Within r²SCAN, SrCu2GeS4 [C2] is found to have a Sr phonon band center of 96 cm⁻¹, a Cu phonon band center of 112 cm⁻¹, a Ge phonon band center of 208 cm⁻¹ and a S phonon band center of 249 cm⁻¹.